Computed values

hydroxylated α-cristobalite SiO2(101) with 4.9 single silanols per nm², reaction O-SiMe3* + SiH2Cl2 → O-SiH2Cl* + SiMe3Cl (inhibitor's displacement; following O-H* + SiMe3(NMe2) → O-SiMe3* + HNMe2; the grafted Si is bonded to one O of the surface), surface supercell of 1.63 nm²
functional: transition-state theory on rev-vdW-DF2//r2SCAN+rVV10
remark: not checked against measurements
log10 of the rate constant of crossing the barrier in s⁻¹ (from the adsorbed state, 300 °C): -8.5
log10 of the rate constant of crossing the barrier in s⁻¹ (from the adsorbed state, 400 °C): -5.7

silicon (100)-(2×1) with a single hydrogen on each dimer atom, etch step (*Si)2(*SiH)GeF + HF(g) + H2O(g) → (*Si)2GeF2 + *SiH2 + H2O(g) (HF breaking the Ge-Si dimer bond, with H2O as the proton's relay; Ge in place of the reacting Si atom), cell area 1.18 nm²
functional: transition-state theory on r2SCAN+rVV10
remark: this method missed its lab check on barriers
log10 of the rate constant of crossing the barrier in s⁻¹ (from the adsorbed state, 25 °C): -12.4
log10 of the rate constant of crossing the barrier in s⁻¹ (from the adsorbed state, 250 °C): -2.1
log10 of the rate constant of crossing the barrier in s⁻¹ (from the adsorbed state, 600 °C): 3.4